First-principles data

1. rhombohedral PtRu6(11-20) slab (space group R-3m, no. 166), 4.0 Å film: DFT-PBEsol (remark: doubtful) density of states within about 0.2 eV of the Fermi level 1.333 states/eV per atom
2. rhombohedral AgAu3Zn4(11-20) slab (space group R-3m, no. 166), 11.0 Å film: DFT-PBEsol (remark: doubtful) density of states within about 0.2 eV of the Fermi level 0.341 states/eV per atom
3. rhombohedral Fe3Ir (space group R-3m, no. 166): DFT (r2SCAN) density of states within about 0.2 eV of the Fermi level 0.422 states/eV per atom, mean Fermi velocity 5.103 10⁵ m/s, spin polarisation near the Fermi level -23.82 %, largest spin moment on one atom 2.888 μB
4. rhombohedral Fe2MnNi(11-20) slab (space group R-3m, no. 166), 6.1 Å film: HISS density of states within about 0.2 eV of the Fermi level 0.221 states/eV per atom, spin polarisation near the Fermi level 12.26 %, largest spin moment on one atom 4.137 μB